DFT results

monoclinic ZrO2 (P21/c), Cu on Zr's site, charge -1, atom: Cu with 4 O at 1.82 to 1.91 Å, part of the defect; r2SCAN meta-GGA (remark: the ground state's spin is unsure); Bader charge of Cu (ground state): 1.28 e
the reaction Co(CH3N(CH3)CH2CHN(CH3)CH3)Cl* → CoCl* + CH3N(CH3)CH2CHN(CH3)CH3* on Co(0001); optB88-vdW//rev-vdW-DF2 (remark: this method puts whole depositions too far uphill); reaction energy (each species adsorbed separately): 0.10 eV
atomic Cl adsorbed on Co/Si-terminated CoSi(100) precovered with 2.6 acac per nm², 1.56 nm² cell, acac: acetylacetonate; rev-vdW-DF2; net Bader charge on the adsorbate: -0.64 e; work function change on adsorption: 0.06 eV; highest harmonic wavenumber of the adsorbate: 221 cm-1
ZrSiO4 (I41/amd), Al on Si's site next to a vacancy of O, charge +2, spin 1/2, about C1 symmetry, nucleus: Si with 4 O at 1.61 to 1.68 Å, 3.31 Å from the atom with the most spin; PBEsol on HSE06 geometries (remark: the isotropic part lacks core polarization); isotropic ²⁹Si hyperfine coupling a: 1.94 MHz; axial ²⁹Si hyperfine coupling b (A∥ = a + 2b): -0.36 MHz
HCOOH* → CHOH* + O* on Rh(211) precovered with 2.8 CH2CHCH2/nm², lateral cell area: 1.07 nm²; harmonic transition-state theory on rev-vdW-DF2 (remark: this method missed its lab check on clean surfaces' barriers; the barrier may be too high, as the path starts above the reactants' lowest state; the layer rearranges into a higher form than its reference, and a lower one may exist); log10 of the forward rate constant in s⁻¹ (200 °C): 0.4; log10 of the forward rate constant in s⁻¹ (300 °C): 2.5; log10 of the forward rate constant in s⁻¹ (400 °C): 3.9; log10 of the reaction probability per collision from the gas (300 °C, if the layer doesn't block it): -9.0
rupture of the Si–Cl bond of the post-halogen-etch silicon model cluster Si(SiH3)3–Cl by HF(aq), associative attack at 1 molar etchant, with 6 more water molecules included explicitly; ωB97M-V/C-PCM//B3LYP-D4 (remark: this method missed its lab check); Gibbs energy of the reactant complex relative to the separated reactants (25 °C): 34.0 kJ/mol; Gibbs energy of the intermediate relative to the separated reactants (adduct, 25 °C): 10.3 kJ/mol; Gibbs energy of the product complex relative to the separated reactants (25 °C): -4.9 kJ/mol
In(CH3)3* on clean InAs(110), undissociated, 0.64 molecules/nm²; r²SCAN+rVV10 (remark: partly dissociated, with a bond stretched by over 18%; at best metastable, as a reacted form is lower in r2SCAN+rVV10); deformation energy of the surface: 0.56 eV; deformation energy of the adsorbate: 2.24 eV; interaction energy of the deformed adsorbate and surface: -4.14 eV; nonlocal dispersion term of the adsorption energy: -0.38 eV
diamond-cubic Ge (Fd-3m), complex formed by gallium at a substitutional site and a lithium interstitial, trigonal C_3v center with net charge 0, cell parameters taken from experiment; HSE06 hybrid DFT; bond length Li-Ga (at the defect, 64-site cell, one k-point): 2.480 Å